DFT results

Q: What does r²SCAN give for BaLa<sub>2</sub>Th(BO<sub>3</sub>)<sub>4</sub> (P-1)?
A: The K<sub>0</sub> is 101 GPa.

Q: What does r2SCAN+rVV10 give for CsHgSb (Cmcm)?
A: The computed band-gap energy is 0.59 eV.

Task: estimate the r²SCAN result for Cu5Al9TiS20 (R-3m).
Answer: formation energy from the elements -1.00 eV atom⁻¹

Q: What does r2SCAN+rVV10 give for LaTh<sub>3</sub>Te<sub>4</sub> (P4/mmm)?
A: The theoretical density is 9.70 g cm⁻³, the formation energy with respect to competing phases is 34 meV atom⁻¹, the E<sub>coh</sub> is 5.55 eV atom⁻¹ and the density of states at the Fermi level is 0.51 per eV per atom.

Task: estimate the r2SCAN+rVV10 result for W<sub>2</sub>MoS<sub>6</sub> (P3m1) (temperature: 300).
Answer: isotopically pure average lattice thermal conductivity at 300 K (r2SCAN, BTE) 134.80 W/m·K, Γ<sub>4ph</sub>/Γ<sub>total</sub> of heat-carrying phonons at 300 K (r2SCAN, BTE) 3.9 % and phonon mean free path at 50% cumulative lattice thermal conductivity at 300 K (BTE, r2SCAN) 297.5 nm

Task: estimate the r2SCAN+rVV10 result for MoFeSi (F-43m).
Answer: computed band-gap energy 0.00 eV

Q: What does Boltzmann transport at a constant relaxation time (r2SCAN's bands fitted to HSE06's, with spin-orbit coupling) give for Cu<sub>2</sub>Sc<sub>2</sub>O<sub>2</sub>SeS (P4mm) (temperature: 600, bands: hse06, doping: 21)?
A: The n-type Seebeck coefficient S (CRTA, n = 10²¹ cm⁻³, T = 600 K) is -139 uV/K, the m*<sub>cond</sub> (n-type, n = 10²¹ cm⁻³, T = 600 K) is 1.55 m₀, the N<sub>v</sub>*K* at 600 K for an electron density of 10²¹ cm⁻³ is 2.3, the (S²σ)_max for electron doping (CRTA, τ = 10 fs, T = 600 K) is 35.1 μW/(cm K²), the maximum n-type power factor along the best axis at 600 K (τ = 10 fs) is 38.7 μW/(cm K²) and the peak σS² along the most favorable axis relative to σS² along the least favorable axis at equal n-type doping (600 K) is 1.2.

Q: What does r²SCAN give for V2CH (R-3m)?
A: The volume is 8.4 Å^3/atom.